Calculated properties

Task: estimate the HSE06 ΔSCF on r²SCAN+rVV10 geometries result for an O atom (bonded to C and Ti, and to Si of the surface; one of 2 alike) of intact adsorbed Ti(OMe)4 on pristine p(2×2)-reconstructed Si(100) with buckled dimers (adsorbed at an areal density of 0.85/nm²) (remark: not checked against measurements).
Answer: core-level O 1s binding-energy shift (relative to O bonded to C and Ti in gaseous Ti(OMe)4) 1.02 eV

Q: What does r²SCAN ΔSCF give for an O atom (bonded to 3 Hf at 2.12 to 2.42 Å and 1 Ti at 2.14 Å; 2.5 Å from the defect's centre; 2.2 Å into the amorphous HfO2 from the electrode's outer plane) at an O vacancy (4.3 Å into the amorphous HfO2 from the electrode's outer plane) in a stack of TiN(001)/amorphous HfO₂/TiN(001) (remark: atoms' shifts narrowly missed their lab check; one small model of the interface; the stack has a lower, rebuilt form; the shift's zero is unsure by a few tenths of an eV)?
A: The O 1s binding energy shift with respect to the average in defect-free amorphous HfO₂ at 3–5.5 Å from the metal is -0.39 eV.

Q: What does HSE06 ΔSCF on r²SCAN geometries give for an O atom (neighbours In at 2.07 Å (which has 5 O), In at 2.12 Å (6 O), In at 2.14 Å (5 O), In at 2.45 Å (5 O); 2.38 Å from the defect) at an O vacancy holding one H (charge +1; as H on metal; the missing O was bonded to 3 In and 1 Zn; nearest metals Zn at 1.8 Å, In at 2.1 Å, In at 2.3 Å, In at 2.6 Å and In at 3.4 Å) in amorphous In-Zn-O with In:Zn = 2:1 (remark: not checked against measurements; a learned potential made the glass; without the cell's charged background, about 0.2 eV higher per unit of positive charge)?
A: The core-electron binding energy shift ΔCEBE of O 1s from the O mean in the defect-free film is 0.03 eV.

Task: estimate the r²SCAN ΔSCF result for an O atom (neighbours Zn at 1.98 Å (which has 4 O), In at 2.03 Å (4 O), In at 2.13 Å (6 O); 2.42 Å from the defect) at an O vacancy (charge +2; the missing O was bonded to 1 In, 1 Ga and 2 Zn; nearest metals Zn at 2.1 Å, Zn at 2.3 Å, In at 2.5 Å, Zn at 3.0 Å and Ga at 3.1 Å) in amorphous InGaZnO₄ generated with a cooling rate of 3 K/ps (remark: not checked against measurements; a learned potential made the glass; includes a lasting rearrangement of the glass; without the cell's charged background, about 0.2 eV higher per unit of positive charge).
Answer: core-electron binding energy shift ΔCEBE of O 1s from the O mean in the defect-free film 0.38 eV

Task: estimate the r²SCAN ΔSCF result for an O atom (of a hydroxyl; neighbours Zn at 1.98 Å (which has 4 O), Zn at 2.05 Å (4 O), Zn at 2.06 Å (4 O); H at 0.989 Å; 0.99 Å from the defect) at interstitial H (charge +1; as a hydroxyl; nearest metals Zn at 2.3 Å, Zn at 2.4 Å, Zn at 2.8 Å, In at 2.9 Å and Zn at 2.9 Å) in amorphous multicomponent oxide with In, Ga and Zn cations in a mole ratio of 4:2:3 (remark: a learned potential made the glass; without the cell's charged background, about 0.2 eV higher per unit of positive charge).
Answer: core-electron binding energy shift ΔCEBE of O 1s from the O mean in the defect-free film 1.40 eV

Q: What does PBEsol ΔSCF on r²SCAN+rVV10 geometries give for an O atom (bonded to H and C, and to Hf of the surface) of intact adsorbed hexafluoroacetylacetone (enol) on clean m-HfO₂(1̄11) (adsorbed at an areal density of 0.76/nm²) (remark: not checked against measurements; at best metastable, as a reacted form is lower)?
A: The core-level O 1s binding-energy shift (relative to O bonded to H and C in gaseous Hhfac) is -1.29 eV.

Q: What does HSE06 ΔSCF on r²SCAN geometries give for an O atom (neighbours Zn at 2.18 Å (which has 5 O), In at 2.18 Å (5 O), In at 2.19 Å (6 O), In at 2.41 Å (5 O); 3.36 Å from the defect) at an O vacancy holding one H (charge -1; as H on metal; the missing O was bonded to 3 In and 1 Ga; nearest metals Ga at 1.4 Å, In at 2.0 Å, In at 2.5 Å, In at 3.6 Å and Ga at 3.9 Å) in amorphous multicomponent oxide with In, Ga and Zn cations in a mole ratio of 3:1:1 (remark: not checked against measurements; a learned potential made the glass; metals trap two of the electrons, and in HSE06 such forms are almost never as stable as charge +1; without the cell's charged background, about 0.2 eV higher per unit of positive charge)?
A: The core-electron binding energy shift ΔCEBE of O 1s from the O mean in the defect-free film is -0.35 eV.

Q: What does r²SCAN ΔSCF give for an O atom (of a hydroxyl; neighbours In at 2.13 Å (which has 6 O), In at 2.16 Å (5 O), Ga at 2.28 Å (6 O); H at 0.985 Å; 0.99 Å from the defect) at interstitial H (charge +1; as a hydroxyl; nearest metals In at 2.6 Å, Ga at 2.8 Å, In at 2.8 Å, Ga at 3.0 Å and Ga at 3.0 Å) in amorphous In-Ga-O with In:Ga = 1:1 (remark: a learned potential made the glass; without the cell's charged background, about 0.2 eV higher per unit of positive charge)?
A: The core-electron binding energy shift ΔCEBE of O 1s from the O mean in the defect-free film is 1.45 eV.